DFT results

| compound | case | functional | remark | result |
|---|---|---|---|---|
| clean (110)-oriented RuAl surface | surface Ru atom (bonded to 6 Al and 4 Ru, and to Cl and Al of the adsorbate; 0.1 Å above the adsorbate-free surface's top heavy atom; one of 2 alike) beside intact adsorbed AlCl3, adsorption density 1.00 nm⁻² | r2SCAN ΔSCF on r2SCAN+rVV10 geometries | its lab check passed, but had no case like this; its calibration, in a metal, may not carry over; at best metastable, as a reacted form is lower | Ru 3d5/2 core-electron binding energy (CEBE) from E_F on a scale anchored to one measured line 278.81 eV |
| clean Ru(0001) | surface Ru atom (bonded to 9 Ru, and to 2 C and Ru of the adsorbate; 0.1 Å above the adsorbate-free surface's top heavy atom) beside intact adsorbed (benzene)(1,3-cyclohexadiene)ruthenium, adsorption density 0.99 nm⁻² | r2SCAN ΔSCF on r2SCAN+rVV10 geometries | its lab check passed, but had no case like this; partly dissociated, with a bond stretched by over 18%; at best metastable, as a reacted form is lower | Ru 3d5/2 core-electron binding energy (CEBE) from E_F on a scale anchored to one measured line 279.74 eV; binding energy offset of the ruthenium 3d5/2 photoemission peak from the substrate's own peak -0.26 eV; Ru 3d5/2 initial-state shift vs. the substrate line -0.23 eV; core-hole screening contribution to the Ru 3d5/2 BE shift relative to the substrate signal -0.03 eV |